Fe3Co4Ga (space group R-3m, No. 166), (12-38) surface plane
functional: r²SCAN
surface energy: 2.8 J/m2

Al2PbTe (space group I-42d, No. 122)
functional: HSE06+D3
net moment: 0.0 μB/atom

Ru2Al3 (space group I4/mmm)
functional: r²SCAN
volume: 14 Å³/atom

Tb2Ni2In (space group Cmmm)
functional: phonons alone in r2SCAN, at 300 K
mean free path of electrons at 300 K in r2SCAN, with any correction for spin-orbit coupling: 7.4 nm
phonon-limited resistivity at 300 K in r2SCAN, with any correction for spin-orbit coupling: 20.09 μΩ cm

Ti5Al3C (space group P63/mcm, No. 193)
functional: GGA-PBEsol
volume: 15 Å³/atom

CaSc3Ni8 (space group R3m)
functional: r²SCAN
width of the hyperbolic range of photon energy: 0.00 eV
chroma C*: 7
lightness L*: 83
redness a*: -1
yellowness b*: 7
least plasma energy over polarisations: 3.08 eV

ScHf3N4 (space group Cmmm)
functional: r²SCAN
contrast of the reflectance between polarisations at 633 nm: 1 points
mean ε2 of the transitions between bands from 800 to 2500 nm: 6.9
mean absorption of a small sphere in water from 700 to 1350 nm: 0.73 μm² per μm³
mean absorption of a small sphere in water from 400 to 700 nm: 65.2 μm² per μm³

PbZrO4 (space group I41/a, No. 88)
functional: PBE0
theoretical band gap: 3.9 eV